Computed values

## Al(OH)₂I·2H₂O(110) in C2/c, terminated by H over I, from the bulk band edges
r²SCAN+rVV10 results
IP: 7.27 eV